DFT results

NbHfO₄ (R-3m, no. 166) was studied in LDA, where its DOS within ~0.2 eV of EF equals 0.960 states/eV per atom.

ordered Sn₀.₅Si₁.₅GeC (Cm, no. 8) (+1% biaxial (001) strain at constant perpendicular cell length) was studied in r²SCAN, where its strain energy equals 2.605 meV/atom and its mean biaxial stress (tension positive) equals 2.644 GPa.

8H-ZnS (biaxial ε∥ = -0.5%, (10-10) plane) was studied in Stillinger-Weber (force field), where its strain energy equals 0.309 meV/atom and its mean biaxial stress (tension positive) equals -0.515 GPa.

Within PBE, TaWN2 (Pmm2) (+0.5% biaxial strain in the (010) plane) is found to have a DOS within ~0.2 eV of EF of 0.391 states/eV per atom and an avg. Fermi velocity vF of 5.098 10⁵ m/s.